Computed values

With r2SCAN+rVV10 with HSE06 band edges, we obtain for fcc silver(111)/trigonal BaMg2As2(0001) (remark: this method failed a lab check: a barrier's change between two metals on one substrate) a Schottky barrier height for electrons of 0.590 eV and a Schottky barrier height for holes of 0.983 eV.
Calculations on cubic tin telluride (110)/trigonal bismuth phosphate (10-10) with r2SCAN+rVV10 yield a smallest cross-interface atomic separation of 2.16 angstrom.
Calculations on fcc platinum(100)/tetragonal palladium(II) selenide (001) with r2SCAN+rVV10 (remark: this method failed a lab check: work of separation) yield a separation work of 2.47 J m⁻².
Calculations on the β-BaO2H2(001)/orthorhombic SrCaGe(001) interface with r2SCAN+rVV10 with HSE06 band edges yield a ΔE_v (BaO2H2 relative to SrCaGe) of -4.75 eV and a ΔE_c (BaO2H2 relative to SrCaGe) of 0.868 eV.
With r2SCAN+rVV10 with HSE06 band edges, we obtain for the orthorhombic SrCaSn(100)/monoclinic HZO(001) [ferroelectric hafnia (100)] interface a ΔE_v (SrCaSn relative to HfZrO4) of 5.06 eV and a ΔE_c (SrCaSn relative to HfZrO4) of -0.0382 eV.
With r2SCAN+rVV10, we obtain for hexagonal pentatitanium trisilicide (0001)/trigonal GST(0001) a smallest cross-interface atomic separation of 2.76 angstrom and a potential step due to the interface dipole of -1.50 eV.
Calculations on P3121 GeO2(10-10) on P21/m ZrSe3(001) with r2SCAN+rVV10 with HSE06 band edges yield a ΔE_v (GeO2 relative to ZrSe3) of -4.02 eV and a ΔE_c (GeO2 relative to ZrSe3) of 0.470 eV.
With DFT (r2SCAN), we obtain for Ti2Se [P63/mmc] a mass of Mg taken up in step 1 relative to initial sample mass of 4.0 %.